{"compound": "vacuum-separated Hf₀.₅Zr₀.₅O₂ (100) slab containing 6 cation layers and constructed from the monoclinic structure (space group P21/c)", "system": "alternate-plane Hf/Zr ordering, N-for-O substitution at 1 × (2 for 3) per 27 Å² of each face", "method": "r²SCAN+rVV10", "remark": "not checked against measurements", "magnitude of the in-plane cation–anion polar displacement at the film center [Å]": 0.020, "out-of-plane polar displacement of cations relative to anions at the film centre (magnitude) [Å]": 0.000}
{"compound": "slab model of the tetragonal ZrO₂ (112) surface (P42/nmc, free-standing, 8 cation layers)", "system": "Miller indices referred to a 3.6 × 3.6 × 5.2 Å cell, 1 H₂O adsorbed per 37 Å² surface cell on each side", "method": "r²SCAN+rVV10", "remark": "not checked against measurements; it may have no barrier to the lower form; only metastable", "magnitude of the in-plane cation–anion polar displacement at the film center [Å]": 0.031, "out-of-plane polar displacement of cations relative to anions at the film centre (magnitude) [Å]": 0.001}